short-circuited RuO2(110)/P4mm-BaTiO3(001)/RuO2(110) heterostructure with O-terminated RuO2 at both interfaces, 11 cation planes thick, ending in BaO, rutile RuO2 strained to fit the film, single domain by r2SCAN+rVV10 (remark: not checked against measurements) → mean out-of-plane polar cation–anion displacement δ_z in the bulk crystal 0.14 Å
short-circuited WN/wz-AlN/WN heterostructure (N-terminated electrodes, all layers (0001)-oriented), 8 cation planes thick, NiAs-type WN strained to fit the film, abrupt single-domain model by r2SCAN+rVV10 (remark: not checked against measurements) → mean out-of-plane polar cation–anion displacement δ_z in the bulk crystal 0.59 Å
shorted Hf0.5Zr0.5O2-based FeCAP (Pca21 phase, (111) orientation) with VN(111) electrodes terminated by vanadium, 6 cation planes thick, ordered alloy, rock-salt VN strained to fit the film, abrupt single-domain model, polarization counted from cubic fluorite by r2SCAN+rVV10 (remark: not checked against measurements) → mean out-of-plane polar cation–anion displacement δ_z in the bulk crystal 0.17 Å
w-AlN(0001) parallel-plate capacitor (TiN(110) plates, shorted, V = 0), 8 cation planes thick, rock-salt TiN strained to fit the film, abrupt single-domain model by r2SCAN+rVV10 (remark: not checked against measurements) → mean out-of-plane polar cation–anion displacement δ_z in the bulk crystal 0.59 Å
a shorted capacitor of wurtzite Al0.67Sc0.33N (0001) between Mo(110) electrodes, 8 cation planes thick, ordered alloy with zigzag chains of the rarer cation, bcc Mo strained to fit the film, abrupt single-domain model, with 2/3 N added for each outermost cation at its top interface, polarized away from the top interface by r2SCAN+rVV10 (remark: not checked against measurements) → mean out-of-plane polar cation–anion displacement δ_z in the bulk crystal 0.50 Å
a shorted capacitor of wurtzite AlN (0001) between Si-ended CoSi2(001) electrodes, 8 cation planes thick, fluorite-type CoSi2 strained to fit the film, abrupt single-domain model by r2SCAN+rVV10 (remark: not checked against measurements) → mean out-of-plane polar cation–anion displacement δ_z in the bulk crystal 0.59 Å
shorted Hf0.5Zr0.5O2-based FeCAP (Pca21 phase, (001) orientation) with CoSi2(001) electrodes terminated by silicon, 6 cation planes thick, ordered alloy, fluorite-type CoSi2 strained to fit the film, abrupt single-domain model, polarization counted from cubic fluorite by r2SCAN+rVV10 (remark: not checked against measurements) → mean out-of-plane polar cation–anion displacement δ_z in the bulk crystal 0.29 Å
Al(111)/w-Ga0.67Sc0.33N(0001)/Al(111) capacitor in short circuit, 8 cation planes thick, ordered alloy with zigzag chains of the rarer cation, fcc Al strained to fit the film, single domain by r2SCAN+rVV10 (remark: not checked against measurements) → mean out-of-plane polar cation–anion displacement δ_z in the bulk crystal 0.58 Å
a shorted capacitor of tetragonal (P4mm) BaTiO3 (001) between SrO-ended SrRuO3(001) electrodes, 9 cation planes thick, ending in TiO2, cubic perovskite SrRuO3 strained to fit the film, abrupt single-domain model, polarity named as it started by r2SCAN+rVV10 (remark: not checked against measurements) → mean out-of-plane polar cation–anion displacement δ_z in the bulk crystal 0.14 Å
a shorted capacitor of wurtzite Al0.67Sc0.33N (0001) between Ti-ended TiN(111) electrodes, 10 cation planes thick, ordered alloy with zigzag chains of the rarer cation, rock-salt TiN strained to fit the film, abrupt single-domain model by r2SCAN+rVV10 (remark: not checked against measurements) → mean out-of-plane polar cation–anion displacement δ_z in the bulk crystal 0.50 Å
shorted HfO2-based FeCAP (Pca21 phase, (001) orientation) with NiSi2(001) electrodes terminated by nickel, 8 cation planes thick, fluorite-type NiSi2 strained to fit the film, abrupt single-domain model, polarization counted from cubic fluorite by r2SCAN+rVV10 (remark: not checked against measurements) → mean out-of-plane polar cation–anion displacement δ_z in the bulk crystal 0.29 Å
a shorted capacitor of wurtzite AlN (0001) between N-ended MoN(0001) electrodes, 8 cation planes thick, NiAs-type MoN strained to fit the film, abrupt single-domain model by r2SCAN+rVV10 (remark: not checked against measurements) → mean out-of-plane polar cation–anion displacement δ_z in the bulk crystal 0.59 Å
short-circuited Pt(001)/BaTiO3(001)/Pt(001) capacitor with a tetragonal P4mm film, 9 cation planes thick, ending in BaO, fcc Pt strained to fit the film, abrupt single-domain model by r2SCAN+rVV10 (remark: not checked against measurements) → mean out-of-plane polar cation–anion displacement δ_z in the bulk crystal 0.14 Å
zero-bias MIM junction of FE Hf0.5Zr0.5O2(001) (Pca2_1) with Mo(110) on both sides, 8 cation planes thick, ordered alloy, bcc Mo strained to fit the film, single domain, polarization counted from cubic fluorite, with Si in place of all the outermost cations at its top interface, polarized toward the top interface by r2SCAN+rVV10 (remark: not checked against measurements) → mean out-of-plane polar cation–anion displacement δ_z in the bulk crystal 0.29 Å
shorted ZrO2-based FeCAP (Pca21 phase, (111) orientation) with VN(111) electrodes terminated by nitrogen, 6 cation planes thick, rock-salt VN strained to fit the film, abrupt single-domain model, polarization counted from cubic fluorite by r2SCAN+rVV10 (remark: not checked against measurements) → mean out-of-plane polar cation–anion displacement δ_z in the bulk crystal 0.17 Å
a shorted capacitor of polar (Pca21) Hf0.5Zr0.5O2 (001) between W(110) electrodes, 4 cation planes thick, ordered alloy, bcc W strained to fit the film, abrupt single-domain model, polarization counted from cubic fluorite by r2SCAN+rVV10 (remark: not checked against measurements) → mean out-of-plane polar cation–anion displacement δ_z in the bulk crystal 0.29 Å